r2SCAN+D3(BJ) run on Li2VO2F (C2/m), (100) surface, 8.8 Å film finished: specific surface energy = 2.37 J m⁻²
LDA run on CuAl3 (#123), neutral Al on the Cu site, 32-site supercell (remark: doubtful) finished: electronic DOS in a window of about ±0.4 eV centered on the Fermi energy = 0.348 states/eV per atom
optB88-vdW run on Ta3MoSe8 (Cm), P substituting for Se (site 7 of 8), 6.25% P (remark: doubtful: the cells may differ in a second way, such as a distortion that only some of them made, so their differences needn't come from the stated change) finished: electronic DOS in a window of about ±0.4 eV centered on the Fermi energy = 0.558 states/eV per atom
HSE06@PBE run on R-Nb2O5 (C2/m), (100) surface, 6.5 Å film finished: CBM depth below vacuum = 3.09 eV [experiment: Nb2O5 (phase not stated): electron affinity 4.25 eV (from conduction band minimum versus vacuum)]
PBE run on Ge4TeS3 (#160) finished: density = 4.383 g/cc, mean NN distance = 2.510 Å, unit-cell parameter a = 7.226 Å, unit cell dimension c = 12.93 Å, average bond length from Te to its 3 closest atoms = 2.944 Å, average bond length from S to its 3 closest atoms = 2.457 Å
PBEsol run on B1 GdN, (001) facet, slab thickness = 9.8 Å finished: electronic DOS in a window of about ±0.2 eV centered on the Fermi energy = 0.031 states/eV per atom, degree of spin polarisation around EF = 58.26 %, maximum spin magnetic moment on a single atom = 6.907 μB
PBEsol run on lithium niobate-type ZnGeO3 finished: heat of formation = -1.62 eV atom⁻¹
PBEsol run on Si5GeP6, sheet (remark: doubtful: the result may have an error that comes from the set-up or the analysis) finished: CBM depth below vacuum = 4.04 eV
WC run on CuAu-type NaBi, (101) facet, slab thickness = 16.9 Å (remark: doubtful: it includes the strain energy of another functional's geometry) finished: specific surface energy = 0.31 J m⁻²
SevenNet-l3i5 (machine-learned potential) run on TiTaSi4 (#22), (110) facet, slab thickness = 8.3 Å finished: specific surface energy = 2.29 J m⁻²
r2SCAN+D3(BJ) run on Au4Ag (#71), (001) facet, slab thickness = 22.1 Å (remark: doubtful: it includes the strain energy of another functional's geometry) finished: specific surface energy = 1.40 J m⁻²
PBEsol run on L11 NiCu (#166), (10-10) facet, slab thickness = 3.5 Å finished: electronic DOS in a window of about ±0.2 eV centered on the Fermi energy = 1.437 states/eV per atom